shandite-type Pb2Rh3Se2
functional: r2SCAN meta-GGA
N(E) within ~0.4 eV of EF: 0.463 states/eV per atom

ordered Sn0.25Ge0.5Si0.25O2 (C2), Al replacing Ge (Al(Ge)), 1 in 4
functional: rSCAN
total magnetic moment per cell: 1 μB
largest atomic spin magnetic moment: 0.285 μB

Hf3Sc, film, in (0001) orientation,, about 10 Å thick, with Zr for the outermost Hf
functional: GGA-PBEsol
N(E) within ~0.2 eV of EF: 1.273 states/eV per atom

Sn6Mn6Mg (P6/mmm)
functional: r2SCAN meta-GGA
net spin moment: 1.6 μB/atom

Sc4YN5 (Immm)
functional: revTPSS
remark: doubtful: it includes the strain energy of another functional's geometry
ΔHf: -1.9 eV/atom

Ti2WGe6 (C222), (001) surface, 13.4 Å film
functional: GGA-PBEsol
work function: 4.0 eV

AlSc2N3 (C2/m), neutral Al-on-Sc antisite (Al(Sc)) (site 1 of 2), 24-atom cell, from the pure elements
functional: r2SCAN meta-GGA
remark: doubtful: it includes the strain energy of another functional's geometry
defect formation enthalpy ΔHf: 1.3 eV

ordered Mg0.5Zn0.5O (Cm), neutral vacant Zn site (Va(Zn)), under +3% of biaxial strain in the (11-20) plane, 32-atom cell, from the pure elements
functional: DFT-LDA
remark: doubtful: it includes the strain energy of another functional's geometry
defect formation enthalpy ΔHf: 6.3 eV